First-principles data

Crystal, System, Functional, Remark, Result
a-SiO₂ with 2.1 OSiMe3/nm² and 2.1 OH/nm², "Hf atom (bonded to 4 Cl, and to 2 O of the surface) of intact adsorbed HfCl4, coverage 0.69 × 10¹⁴ cm⁻²", r2SCAN ΔSCF on r2SCAN+rVV10 geometries, "not checked against measurements; one small patch, and a learned potential made the glass; the surface is metastable, as it has a lower form; less sure for a transition metal in a compound", ΔBE(Hf 4f7/2) vs. gas-phase HfCl₄ (reference Hf bonded to 4 Cl) -2.10 eV; initial-state component of the Hf 4f7/2 binding energy shift with respect to Hf coordinated by 4 Cl atoms in gaseous HfCl₄ -1.24 eV; Hf 4f7/2 final-state shift (screening part only) vs. Hf bonded to 4 Cl in HfCl₄(g) -0.86 eV
amorphous HfO2 with 6.7 F per nm², "surface Hf atom (bonded to 3 O and 3 F, and to O of the adsorbate; 2.7 Å below the adsorbate-free surface's top heavy atom) beside intact adsorbed acetic acid, coverage 0.84 per nm²", r2SCAN ΔSCF on r2SCAN+rVV10 geometries, "its lab check passed, but had no case like this; one small patch, and a learned potential made the glass; the surface is metastable, as it has a lower form; at best metastable, as a reacted form is lower; a bond of the surface opens; less sure for a transition metal in a compound", XPS chemical shift of Hf 4f7/2 from the substrate component 0.68 eV; initial-state part of BE(Hf 4f7/2) − BE(substrate Hf 4f7/2) 0.47 eV; relaxation contribution to the Hf 4f7/2 chemical shift with respect to the substrate peak 0.21 eV